Calculated properties

formula, case, functional, remark, (+3/+1) charge transition level above the VBM of InP [eV], "EC − Et (+3/+1, InP) [eV]", (+3/+1) charge transition level above the VBM of amorphous Al2O3 [eV], E_CBM(a-Al2O3) − ε(+3/+1) [eV]
In vacancy close to the interface between Al2O3 and the In-terminated InP(001) surface, "0.2 Å into the InP from interface 1, the upper cation-terminated (001) face of InP against Al2O3, at a site bonded to 3 O + 2 P", HSE, one site in one model; the defect moves or rebonds away from this site; includes a wider rearrangement of the stack; this method missed its lab check, 0.84, 0.48, 2.56, 2.88